Computed values

Mo2SSe2Te (space group P3m1), +0.75% biaxial strain in the (0001) plane / PBEsol (remark: doubtful: the gap is so narrow that the bands may be inverted) / hole eff. mass (directional harmonic avg.) 0.928 mₑ
SrCaTi2O6 (space group I-42m), ε_biax = -3.6% in the (001) plane, all other strains zero / PBEsol / hole eff. mass (directional harmonic avg.) 0.832 mₑ / strain energy E_s 40.28 meV/atom / mean in-plane stress σ_∥ (positive = tensile) -17.06 GPa
Cs2NaAlCl6 (space group Fm-3m) / PBE+D3(BJ) (remark: doubtful) / hole eff. mass (directional harmonic avg.) 1.702 mₑ
BeHgZn6S8 (space group P3m1) / PBEsol / hole eff. mass (directional harmonic avg.) 0.742 mₑ
PbZrO3 (space group Amm2), -1.6% biaxial strain in the (001) plane / r2SCAN / hole eff. mass (directional harmonic avg.) 0.592 mₑ / mean in-plane stress σ_∥ (positive = tensile) -4.503 GPa
CdSnMg2O4 (space group Imm2) / mBJ / hole eff. mass (directional harmonic avg.) 0.534 mₑ
Mg5Cd2O7 (space group I4/mmm), (001)-plane biaxial strain: -1.5% / PBE / hole eff. mass (directional harmonic avg.) 0.655 mₑ / strain energy E_s 4.231 meV/atom / mean in-plane stress σ_∥ (positive = tensile) -4.057 GPa
PbCaTi2O6 (space group I-42m) / PBEsol (remark: doubtful) / hole eff. mass (directional harmonic avg.) 1.070 mₑ